{"formula": "ScNaF4", "sg": "P4/mmm", "xc": "r2SCAN", "calculated Eg^dir [eV]": 6.055}
{"formula": "Zn2STe", "sg": "P-4m2", "case": "+0.8% uniaxial strain along [001]", "xc": "HSE06", "calculated Eg^dir [eV]": 1.915}
{"formula": "Al2SSe2", "sg": "C2/m", "xc": "LDA", "calculated Eg^dir [eV]": 1.068}
{"formula": "TlCdRhCl6", "sg": "P312", "case": "-0.5% biaxial strain in the (10-10) plane", "xc": "SCAN+rVV10", "calculated Eg^dir [eV]": 2.257}
{"formula": "AuPbCl3", "sg": "Pm", "xc": "HISS", "calculated Eg^dir [eV]": 4.792}
{"formula": "Y2Ga2Al3As7", "sg": "R3m", "xc": "SCAN+rVV10", "calculated Eg^dir [eV]": 1.035}
{"formula": "Al4PAs3", "sg": "I-42m", "xc": "ωB97X", "calculated Eg^dir [eV]": 6.434}
{"formula": "HfTiSi2O8", "sg": "C222", "case": "-1.5% uniaxial strain along [010]", "xc": "r²SCAN+D3(BJ)-ATM", "calculated Eg^dir [eV]": 2.820}
{"formula": "chalcopyrite-type CuPN2", "case": "+2.4% uniaxial strain along [001], other dimensions held", "xc": "DSH", "calculated Eg^dir [eV]": 4.561}
{"formula": "Sc2Cl2I3Br", "sg": "P1", "xc": "PBE0-1/3", "calculated Eg^dir [eV]": 4.657}
{"formula": "Ge4SSe2Te", "sg": "Cmmm", "xc": "MN12-SX", "calculated Eg^dir [eV]": 0.991}
{"formula": "Sc3In2Al2N7", "sg": "R-3m", "case": "+1% biaxial strain in the (0001) plane", "xc": "HSE06", "calculated Eg^dir [eV]": 2.369, "strain energy per atom [meV atom⁻¹]": 3.476, "average in-plane stress (tensile positive) [GPa]": 5.093}
{"formula": "Na2PbGeSe4", "sg": "Cm", "xc": "LC-ωPBE", "calculated Eg^dir [eV]": 6.854}
{"formula": "Cs3F2Br", "sg": "P-3m1", "case": "on the lattice of Cs3F2Cl", "xc": "HSE06", "calculated Eg^dir [eV]": 5.576}
{"formula": "Cs2Rb3H5", "sg": "C2/m", "xc": "DD-r²SCANH", "calculated Eg^dir [eV]": 5.296}
{"formula": "CsRbLi2Zn2O4", "sg": "C222", "case": "+1% uniaxial strain along [001]", "xc": "r²SCAN+D3(BJ)-ATM", "calculated Eg^dir [eV]": 3.086}
{"formula": "CdCN2", "sg": "R-3m", "case": "+1% biaxial strain in the (0001) plane, other dimensions held", "xc": "HSE06", "calculated Eg^dir [eV]": 3.625}
{"formula": "Sn3Ge2S10", "sg": "P-3m1", "xc": "HSE06", "calculated Eg^dir [eV]": 1.857}
{"formula": "RbZnP", "sg": "P-6m2", "case": "on the lattice of KZnP", "xc": "DSH", "calculated Eg^dir [eV]": 2.030}
{"formula": "BaSr2Pb3S6", "sg": "C2/m", "case": "on the lattice of BaCa2Pb3S6", "xc": "LDA", "calculated Eg^dir [eV]": 1.549}
{"formula": "AuPbTeF", "sg": "P4/nmm", "case": "at 6 GPa", "xc": "PBEsol", "calculated Eg^dir [eV]": 0.832}
{"formula": "Hg2STe", "sg": "P3m1", "xc": "PBEsol0+SOC", "calculated Eg^dir [eV]": 0.549}
{"formula": "GaAlN2", "sg": "P4/mmm", "case": "+3% uniaxial strain along [100]", "xc": "WC", "calculated Eg^dir [eV]": 1.633}
{"formula": "Lu2O2Te", "sg": "P-3m1", "case": "+0.5% biaxial strain in the (10-10) plane", "xc": "PBEsol", "remark": "doubtful: the gap is so narrow that the bands may be crossed or inverted", "calculated Eg^dir [eV]": 0.259}
{"formula": "AgCd2AlTe4", "sg": "I-42m", "case": "+3% biaxial strain in the (001) plane", "xc": "HSE06", "calculated Eg^dir [eV]": 1.638, "strain energy per atom [meV atom⁻¹]": 7.666, "average in-plane stress (tensile positive) [GPa]": 1.210}
{"formula": "SrAg2S2", "sg": "I41/amd", "case": "+2% uniaxial strain along [110]", "xc": "M11-L", "calculated Eg^dir [eV]": 2.388}
{"formula": "RbHS", "sg": "P21/m", "case": "+1.5% biaxial strain in the (010) plane", "xc": "LDA", "calculated Eg^dir [eV]": 2.900}
{"formula": "BeO", "sg": "P63/m", "xc": "PBEsol", "calculated Eg^dir [eV]": 6.430, "observed": "BeO (P63mc): band gap 10.4 eV"}
{"formula": "La2Zr2O5Te2", "sg": "I4/mmm", "case": "at 6 GPa", "xc": "r²SCANh+SOC", "calculated Eg^dir [eV]": 1.329}
{"formula": "SnInBiSe", "sg": "P3m1", "xc": "LDA", "remark": "doubtful: the gap is so narrow that the bands may be crossed or inverted", "calculated Eg^dir [eV]": 0.230}
{"formula": "Cs2La2ZnCdTe6", "sg": "Amm2", "xc": "r2SCAN", "calculated Eg^dir [eV]": 2.072}
{"formula": "AgSeO3", "sg": "P21/m", "case": "+4.5% biaxial strain in the (001) plane, other dimensions held", "xc": "r2SCAN", "calculated Eg^dir [eV]": 1.002}